We ran DFT-r2SCAN on O interstitial near the interface of SiO2 on both c-plane faces of 4H-SiC (model no. 3) (depth 5.6 Å into 4H-SiC measured from interface 1, the (0001) Si face of 4H-SiC facing SiO2, 1 C and 2 Si bonding partners at charge +2, 4 Si at charge -2) (remark: one site in one model; shallow levels aren't counted; its depth differs with its charge) and found that its stable charge state q at EF = EV (4H-SiC) is 1 e and its equilibrium charge state at EF = EC in 4H-SiC is -2 e.